DFT results

Crystal; Symmetry; System; Theory; Remark; Result; expt.
LiBiO3; R3c; on the lattice of LiNbO3; PBEsol; -; hole mass (harmonic mean over directions) 1.702 m_e; -
rhombohedral Sc₄AuCu₂Ga intermetallic; R3̄m; -; HSEsol; -; volume 17.8 Å³/atom; -
orthorhombic Mg₄La₂AuAg intermetallic; Amm2; Amm2 order with 44% unlike pairs; MS-PBEl; -; density of states within about 0.4 eV of the Fermi level 0.629 states/eV per atom; -
triclinic AlGa₄NP₄; P1; -; PBEsol; -; theoretical smallest direct gap 1.605 eV; -
C6H3F3; C2/c; at 3 GPa; r²SCAN+D3(BJ); without LO-TO splitting; highest zone-center phonon 3283 cm-1; -
cubic rubidium cesium yttrium fluoride (Rb₂CsYF₆); Fm3̄m; -; B3LYP; -; theoretical band gap 7.45 eV; -
rhombohedral Be₂Mg₃Se₂Te₃; R3m; -2% biaxial strain in the (0001) plane; SCAN+rVV10; -; "hole mass (harmonic mean over directions) 0.463 m_e; energy relative to the unstrained cell 6.232 meV/atom; mean in-plane stress, positive in tension -1.952 GPa"; -
ScGa2AlN4; Pm; -; r²SCAN; -; "shortest distance from Sc to its first shell of neighbours 2.032 Å; longest distance from Sc to its first shell of neighbours 2.140 Å"; -
monoclinic molybdenum selenide (MoSe₂); C2/m; on the lattice of MoTe2; HSE06; -; theoretical band gap 0.00 eV; unstrained MoSe2 (2H, P63/mmc): band gap 1.1 eV (indirect)
cubic LuMg₂La intermetallic; Fm3̄m; -; PBEsol; -; volume 27.3 Å³/atom; -
InNbO4; P2/c; -2% biaxial strain in the (001) plane; PBEsol; -; theoretical band gap 3.32 eV; -
SrCu3O4; Pm-3n; -; SevenNet-l3i5 (machine-learned potential); -; formation energy -1.11 eV/atom; -
tetragonal CuGeBi₂; I4̄2d; -; OFR2; -; theoretical band gap 0.00 eV; -
Ta2Nb4As3Bi3; Cm; +3% biaxial strain in the (100) plane; r²SCAN; -; "lattice constant a 12.57 Å; lattice constant b 3.717 Å; lattice constant c 11.22 Å; density 10.52 g/cm³; mean distance to the nearest neighbour 2.717 Å; shortest distance from Nb to its first shell of neighbours 2.627 Å"; -
tetragonal RuZn₄Cd₂ intermetallic; I4/mmm; -; MACE-MPA-0 (machine-learned potential); -; bulk modulus 92 GPa; -
triclinic C₁₄H₁₄N₄O₄; P1̄; -; TASK; doubtful; electron effective mass 3.84 m_e; -
TlAu2BiCl6; R-3; -; r²SCAN; doubtful; "lattice constant c 19.71 Å; mean distance from the Au site to its 3 nearest neighbours 2.453 Å"; -
rhombohedral HgZn₃S₂Se₂; R3m; +2% biaxial strain in the (0001) plane; HSE06; -; theoretical band gap 1.19 eV; -
hexagonal HfZrSbAs; P6̄m2; -; mBEEF; -; volume 21.4 Å³/atom; -
rhombohedral SrB₂PbSe₆; R3̄; -; HSE06; -; theoretical band gap 0.44 eV; -
MnS; I-4m2; -; HSE03; -; theoretical band gap 3.32 eV; -
triclinic C₁₀H₂F₄O₂Se; P1̄; -; LDA; doubtful: it includes the strain energy of another functional's geometry; formation energy -0.46 eV/atom; -
monoclinic yttrium gold tin sulfide (YAuSn₂S₄); P2/m; -; r²SCAN; -; formation energy -0.80 eV/atom; -
tetragonal manganese cobalt zinc carbide (Mn₂CoZnC); P4/mmm; -; vdW-DF2; -; "density of states within about 0.2 eV of the Fermi level 0.867 states/eV per atom; spin polarisation near the Fermi level -70.11 %; largest spin moment on one atom 2.306 μB"; -